Calculated properties

carbon, substitutional boron in a sheet, sublattice concentration 1/32 by GGA-PBEsol -> work function 5.22 eV
CdSc$_2$S$_4$ (I-4), zinc at the scandium position (site 2 of 2), sublattice concentration 1/10 by GGA-PBE -> substitution energy 4.12 eV
indium(II) selenide, atomically thin sheet by PBE+D3(BJ) -> calculated energy gap 1.65 eV
ordered Hf$_{0.5}$Zr$_{0.5}$N (P-6m2), neutral zirconium vacancy defect, simulation box of 36 atoms by GGA-PBEsol -> mean outward displacement of first-shell atoms from the defect site 0.092 Å, maximum host-atom displacement Δr$_{max}$ 0.094 Å
GaAlGeO$_5$ (Pc), neutral aluminum vacancy defect (5-fold site), supercell size: 32 atoms, reference: pure elements by GGA-PBE -> E$_f$ 12.40 eV
rock-salt barium monosulfide(001), slab thickness = 19.3 Å by GGA-PBE -> calculated energy gap 2.11 eV; vs experiment: bulk BaS (rock salt, Fm-3m): band gap = 3.8 eV
zinc-blende GaN (F-43m), (110) surface, 6.4 Å film by PBEsol+D3 -> E$_{vac}$ − E$_{CBM}$ 4.16 eV; vs experiment: GaN (wurtzite, P63mc): electron affinity = 4.2 eV
TiWCP(11-20) (R3m), slab thickness = 4.7 Å by GGA-PBEsol -> surface energy γ 2.26 J m⁻²